With rev-vdW-DF2, we obtain for cyclo[CH2CH2CHCHCH2CHCHCH] adsorbed on Rh(111) a shortest C–Rh bond length between adsorbate and surface of 2.12 Å and a maximum C–C bond distance in the adsorbate of 1.52 Å.